| Formula | Symmetry | Case | Functional | Hole mass (harmonic mean over directions) [m_e] | Energy relative to the unstrained cell [meV/atom] | Mean in-plane stress, positive in tension [GPa] |
|---|---|---|---|---|---|---|
| Pb2ZrGeN4 | Cm | -3% biaxial strain parallel to (100), zero out-of-plane strain | GGA-PBEsol | 0.640 | 20.63 | -6.943 |